According to PBEsol, Cu₂CaGeS₂Te₂ in Fmm2 has a cell volume per atom of 23.5 Å³/atom.
According to HSE06, Sc2GeSb2Te7 in P-3m1 has a calculated bandgap energy of 0.65 eV.
According to rVV10, Ti₃S₂Se₄ in P3m1 (+0.5% biaxial strain in the (0001) plane) has a density of states N(E) averaged over approximately EF ± 0.2 eV of 0.289 states/eV per atom, an energy relative to the unstrained structure of 0.430 meV/atom and an average in-plane stress (tensile positive) of 0.628 GPa.
At the OFR2 level, HfTiTe₆ in Pm (remark: doubtful: it includes the strain energy of another functional's geometry) shows a heat of formation of -0.60 eV/atom.
According to PBEsol, CaTiB4 in P6/mmm has a density of states N(E) averaged over approximately EF ± 0.2 eV of 0.322 states/eV per atom, a G_Hill of 177.0 GPa, an aggregate Young's modulus Y (VRH) of 400.2 GPa, an elastic tensor component C11 of 482.1 GPa, an elastic tensor component C12 of 52.42 GPa and an elastic tensor component C13 of 52.94 GPa.
According to r2SCAN+D3(BJ), Sn₂S₂SeTe in P3m1 (-0.5% uniaxial strain along [1-100]) has a density of states N(E) averaged over approximately EF ± 0.2 eV of 0.186 states/eV per atom, an energy relative to the unstrained structure of 0.129 meV/atom and an axial stress under uniaxial loading (tensile positive) of -0.398 GPa.
At the r²SCAN level, Ba₂AgAs in R3m shows a heat of formation of -0.83 eV/atom.
According to PET-OMAD-S (machine-learned potential), HfSiP₂ in Pm has a lowest optical-branch frequency at the BZ center (negative for an imaginary mode) of 144.2 cm⁻¹.
At the r2SCAN+D3(BJ)-ATM level, Na₃InP₂ in Ibam (-3% biaxial strain in the (001) plane) shows an energy relative to the unstrained structure of 5.441 meV/atom and an average in-plane stress (tensile positive) of -1.274 GPa.
At the PBEsol level, VMoPtNi in Pmmm shows a ν (Hill average) of 0.298, a polycrystalline P-wave velocity of 5.851 km s⁻¹, a transverse elastic wave velocity in the polycrystal of 3.140 km s⁻¹ and a Debye temperature from elastic constants of 441.4 K.
At the r²SCAN level, Sn3NO4F3 in R3 (at 10 GPa) shows a cell volume per atom of 13.3 Å³/atom.
At the PBEsol level, Sn₂CGe in P6₃mc (-3.6% biaxial strain in the (10-10) plane, other dimensions held) shows a lowest optical-branch frequency at the BZ center (negative for an imaginary mode) of 25.92 cm⁻¹.